First-principles data

[r2SCAN+rVV10] clean Si(001)-2×1, strained by −3.0% in its plane, reaction 2 As (top layer) → As2(g) + a dimer vacancy (desorption of a group V dimer) at the two atoms of one dimer (bare As and bare As), 2.22 nm² cell (remark: not checked against measurements): reaction energy (to the separated products) = 4.67 eV
[HSE06] α-alumina, Ga–Y defect pair (Ga_Al–Y_Al), in its lowest form at each charge (remark: not checked against measurements): lowest principal value of the elastic dipole (positive if it expands the crystal) (charge -2, Fermi level at the valence band top) = 30.5 eV, middle principal value of the elastic dipole (positive if it expands the crystal) (charge -2, Fermi level at the valence band top) = 58.3 eV, highest principal value of the elastic dipole (positive if it expands the crystal) (charge -2, Fermi level at the valence band top) = 58.3 eV
[ωB97X-D3(BJ)] the gas-phase ligand exchange PtHCl(CO)2 + AlH3 → PtH2(CO)2 + AlH2Cl: Pt-H distance (new bond in the first product) = 1.60 Å, Pt-H Mayer bond order (new bond in the first product) = 0.85, Hirshfeld charge on the Pt in the first product = 0.11 e, Al-Cl distance (new bond in the second product) = 2.10 Å, Al-Cl Mayer bond order (new bond in the second product) = 1.18, Hirshfeld charge on the Al in the second product = 0.52 e
[TASK on r2SCAN geometries] MgZnO2 (Pmc21) with Zr on 6.25% of the Mg sites (1.3×10²¹ cm⁻³), ordered alloy, periodic array of neutral dopants, at the undoped r2SCAN lattice, no spin-orbit coupling (remark: not checked against measurements): band velocity relative to the undoped band's (corrected for the array's band folding, at the Fermi surface) = 0.98, spectral weight kept by the unfolded band (at the Fermi surface) = 90 %, share of the band on Zr (at the Fermi surface) = 3.5 %, share of the band on the replaced atom before doping (at the Fermi surface) = 0.4 %
[ωB97M-V//ωB97X-D3(BJ)] gaseous Rh(NH2)4F2 (remark: spin-contaminated): ground-state spin multiplicity = 2
[RPBE on rescaled r2SCAN geometries] hexagonal Ti2AlC [#194], N bound to the Ti vacancy, N next to 2 Al and 2 Ti, one Al atom moved from its own site to a site of Ti (remark: not checked against measurements; the lone vacancy reconstructs, with one Al atom moved from its own site to a site of Ti): binding energy of interstitial N to the vacancy (positive if they attract, without zero-point energy) = 0.19 eV, binding energy of interstitial N to the vacancy (positive if they attract, with zero-point energy from r2SCAN) = 0.21 eV
[LAK ΔSCF on r2SCAN geometries] non-crystalline In-Zn oxide of metal composition In:Zn = 1:5, Zn atom (neighbours O at 1.95, 1.95, 1.98 and 2.17 Å; nearest metal Zn at 2.86 Å; 2.96 Å from the defect) at interstitial H (charge +1; as a hydroxyl; nearest metals Zn at 2.4 Å, Zn at 2.5 Å, Zn at 2.5 Å, Zn at 2.6 Å and In at 2.7 Å) (remark: not checked against measurements; a learned potential made the glass; without the cell's charged background, about 0.2 eV higher per unit of positive charge): core-level Zn 2p binding-energy shift (relative to its element's mean in the defect-free film) = -0.08 eV
[r2SCAN on HSE06 geometries] ZrSiO4 [I41/amd], Al on Si's site next to interstitial H, charge -1, spin 1/2, about C1 symmetry, nucleus: H with 1 O at 0.98 Å and 1 Zr at 2.49 Å, part of the defect, 2.49 Å from the atom with the most spin (remark: this charge is never the stable one): isotropic ¹H hyperfine coupling a = 12.3 MHz, axial ¹H hyperfine coupling b (A∥ = a + 2b) = 4.00 MHz, net spin on the atom (in its Voronoi cell) = 0.017 electrons